First-principles data

Calculations on the B step (close-packed, with a triangular microfacet) on the Ti-ended (111) surface of titanium(III) nitride (Fm-3m) (unreconstructed, one layer high, from the vicinal (553) surface with terraces 11.2 Å wide, lowest-energy edge termination in PBEsol at midway chemical potentials, whose least coordinated atom is Ti with 3 neighbours, with 0.67 more N atoms per period than the crystal and its terraces would have, for the N atom with 4 neighbours within 2.53 Å) with DFT-PBEsol yield an atomic shift from the bulk-truncated position perpendicular to the vicinal plane (positive toward the vacuum) of -0.07 angstrom and a mean bond-length relaxation (d − d_bulk)/d_bulk of -4.5 %.

With DFT-r2SCAN, we obtain for the (11-20) surface plane of molybdenum monophosphide (P-6m2) (WC-type structure, 16.2 Å slab, relaxed in the 1×1 cell, cut between atomic planes 1.62 Å apart, with Mo and P outermost on both sides, for the outermost P atom) (remark: r2SCAN probably overstates the clean faces' magnetism; may depend on the slab's thickness) an outward displacement from the ideal bulk position of 0.15 angstrom, a displacement parallel to the surface from the ideal bulk site of 0.12 angstrom, a q_Bader of -0.70 e, a minimum P-Mo distance of 2.441 angstrom and an on-site magnetic moment m of 0.01 μ_B.

With DFT-PBEsol, we obtain for the step along [-12-10] (that of faces tilted towards (0001)) on the (10-11) surface of cobalt metal (P6_3/mmc) (unreconstructed, terrace ending in a close pair of planes, one layer high, from the vicinal (20-23) surface with terraces 10.0 Å wide, second lowest-energy edge termination in PBEsol, whose least coordinated atom is Co with 7 neighbours, for the Co atom with 8 neighbours within 2.92 Å) an atomic shift from the bulk-truncated position perpendicular to the vicinal plane (positive toward the vacuum) of -0.05 angstrom, a mean bond-length relaxation (d − d_bulk)/d_bulk of -0.8 %, a centre of gravity of the occupied d states referenced to the Fermi energy of -2.00 eV and an on-site magnetic moment m of 1.77 μ_B.

With DFT-PBEsol, we obtain for the open step along [11-2] on the (111) surface of nickel disilicide (fluorite structure, unreconstructed, terrace ending in a whole Si-Ni-Si layer, one layer high, from the vicinal (597) surface with terraces 13.3 Å wide, second lowest-energy edge termination in PBEsol at midway chemical potentials, whose least coordinated atom is Si with 5 neighbours, with 1 more Si atom per period than the crystal and its terraces would have, mean over the Si atoms with 6 neighbours within 2.80 Å) an atomic shift from the bulk-truncated position perpendicular to the vicinal plane (positive toward the vacuum) of -0.12 angstrom and a mean bond-length relaxation (d − d_bulk)/d_bulk of -2.0 %.

With DFT-PBEsol, we obtain for a kink in the step along [1-11] on the (110) surface of wolfram (Im-3m) (unreconstructed, from the vicinal (17 14 -5) surface with kinks 11.8 Å apart and terraces 9.2 Å wide, mean over the W atoms with 10 neighbours within 3.28 Å) an atomic shift from the bulk-truncated position perpendicular to the vicinal plane (positive toward the vacuum) of -0.08 angstrom, a mean bond-length relaxation (d − d_bulk)/d_bulk of -1.5 % and a centre of gravity of the occupied d states referenced to the Fermi energy of -2.48 eV.